DFT results

## Ga_As point defect close to the Al₂O₃/GaAs(001) interface, As-terminated on the GaAs side, 1.5 Å into the GaAs from interface 2, the lower As-terminated (001) face of GaAs against Al2O3, at a site bonded to 1 Al + 1 As + 2 Ga
HSE06 results
remark: one site in one model; includes a wider rearrangement of the stack; this method missed its lab check
trap energy ET − EV for the 0/-1 transition, with respect to the GaAs valence band: 0.68 eV
distance below the GaAs CBM of the Fermi level at which charge states 0 and -1 have equal formation energy: 0.57 eV
defect level (0/-1) above EV of a-Al₂O₃: 4.33 eV
(0/-1) charge transition level below the CBM of amorphous Al₂O₃: 1.11 eV